Calculated properties

galena (PbS), bromine at the sulfur position, 1 in 16 | PBE (remark: doubtful) | substitution energy 0.16 eV
monoclinic ordered Ge₀.₈₇₅Si₀.₁₂₅ (C2/m), neutral germanium vacancy defect (site 4 of 5), 32-atom cell | RPBE | theoretical gap between filled and empty levels 0.000 eV
tetragonal sodium silver lithium selenide NaAgLi₂Se₂ (P4̄m2) | AM05 | shear modulus (Hill average) 14.84 GPa | Young's modulus (Hill average) 39.27 GPa
monoclinic GeSiN₂O (P2₁) | PBEsol | lattice constant a 5.370 Å | lattice constant b 4.987 Å | lattice constant c 5.386 Å | density 3.730 g/cm³ | mean distance to the nearest neighbour 1.698 Å | β of the conventional cell 116.7 °
rhombohedral zinc indium aluminum oxide Zn₃InAlO₆ (R3m), thallium at the zinc position (site 1 of 3), 1 in 12 | PBEsol | substitution energy 2.58 eV
monoclinic zirconium tin sulfide ZrSnS₄ (P2/m) | rev-vdW-DF2 | volume 22.9 Å³/atom
rhombohedral ordered Hg₀.₅Zn₀.₅S₀.₅Se₀.₅ (R3m) | LDA (remark: doubtful: the gap is so narrow that the bands may be inverted) | hole mass (harmonic mean over directions) 0.085 m_e
tetragonal ordered In₀.₅Al₀.₅P(1 0 0) surface (P4̄m2), 6.0 Å film | optB86b-vdW (remark: doubtful: it includes the strain energy of another functional's geometry) | surface energy 0.97 J/m2
TiSnSe4 (P2/m), sheet, 2 layers | LDA | work function 5.90 eV
monoclinic ordered HfGe₀.₅Si₀.₅O₄ (C2) | PBEsol | density 3.408 g/cm³ | mean distance to the nearest neighbour 1.722 Å | mean distance from Hf to its 4 nearest neighbours 1.923 Å
tetragonal lanthanum manganese ruthenium silicide LaMnRuSi₂ (I4̄m2) | PBEsol | density of states within about 0.2 eV of the Fermi level 0.492 states/eV per atom | spin polarisation near the Fermi level -4.20 % | largest spin moment on one atom 2.520 μB
Ruddlesden-Popper Ba₂SnO₄(0 0 1) surface, 19.8 Å film | revTPSS | theoretical smallest direct gap 2.903 eV